DFT results

## Y5GeTe4 (I4/m)
HSEsol results
density of states within about 0.2 eV of the Fermi level: 0.441 states/eV per atom

## Sc2Cu2Sn (P4/mbm, no. 127), (100) surface, slab thickness = 10.6 Å
r2SCAN+SOC results
work function: 3.5 eV

## MnCu3Te4 (P-43m), neutral Cu-on-Mn antisite, 32-atom cell
GGA-PBEsol results
remark: doubtful
net spin moment of the cell: 7.296 μB

## Ti2Sn (Cmcm, no. 63), (001) surface, slab thickness = 11.1 Å
HSE results
density of states within about 0.2 eV of the Fermi level: 0.899 states/eV per atom

## AgHg2GaS4 (I-42m), Cu substituting for Ag, 1 in 4
r²SCAN results
computed widest gap near the Fermi level: 0.320 eV
computed gap between filled and empty levels: 0.320 eV

## Na5MoNO4 (Cmcm, no. 63), C at the N position (C_N), 1/4 substitution
HSE results
substitution energy: 3.9 eV

## Sc2Zr3Zn2 (R3m), neutral Zn vacancy (next to 4 Sc, 3 Zn and 4 Zr), 28-atom cell
r²SCAN results
density of states within about 0.4 eV of the Fermi level: 0.741 states/eV per atom

## Ti2AlSn (P4/mmm, no. 123)
OFR2 results
density of states within about 0.4 eV of the Fermi level: 0.725 states/eV per atom